pristine Mo(110), surface Mo atom (bonded to 10 Mo, and to Si of the adsorbate; 0.1 Å above the adsorbate-free surface's top heavy atom; one of 2 alike) beside reacted SiH2I2 (split into Si (on Mo), 2 × H (on Mo) and 2 × I (on Mo)), 0.89 nm⁻² coverage / PBEsol ΔSCF on r2SCAN+rVV10 geometries (remark: its lab check passed, but had no case like this; other products may be lower) / core-level Mo 3d5/2 binding energy (from the Fermi level, calibrated to one measured line): 227.80 eV / core-level Mo 3d5/2 binding-energy shift (relative to the substrate's own line): -0.09 eV